{"formula": "wurtzite GaN", "sg": "P63mc", "case": "Co on Ga's site, charge -1, spin 3/2, about C3v symmetry, nucleus: Ga with 4 N at 1.95 to 1.97 Å, 5.17 Å from the atom with the most spin", "xc": "HSE06", "remark": "the isotropic part lacks core polarization", "Fermi contact term for ⁶⁹Ga [MHz]": -0.89, "anisotropic part (A∥ − a_iso)/2 of the ⁶⁹Ga hyperfine interaction [MHz]": 0.14}
{"formula": "monoclinic Ga₂O₃", "case": "pair made of an oxygen vacancy and carbon on the oxygen site, charge +1, spin 1/2, on the O site with 3 Ga at a mean 1.91 Å and the O site with 4 Ga at a mean 2.01 Å, about Cs symmetry, nucleus: Ga with 4 O at 1.84 to 1.88 Å, 3.17 Å from the atom with the most spin", "xc": "r2SCAN on HSE06 geometries", "remark": "this charge is never the stable one; the isotropic part lacks core polarization; in a test radical the isotropic part was over 25% off the all-electron value", "Fermi contact term for ⁶⁹Ga [MHz]": -11.4, "anisotropic part (A∥ − a_iso)/2 of the ⁶⁹Ga hyperfine interaction [MHz]": 0.36}
{"formula": "InGaZnO4", "sg": "P2/m", "case": "Sn on Ga's site next to a vacancy of Ga, Ga and Zn ordered in rows, charge -1, spin 1/2, about C1 symmetry, nucleus: Ga with 5 O at 1.85 to 2.21 Å, 1.88 Å from the atom with the most spin", "xc": "PBEsol on HSE06 geometries", "remark": "this charge is never the stable one; the isotropic part lacks core polarization", "Fermi contact term for ⁶⁹Ga [MHz]": -71.6, "anisotropic part (A∥ − a_iso)/2 of the ⁶⁹Ga hyperfine interaction [MHz]": -0.42}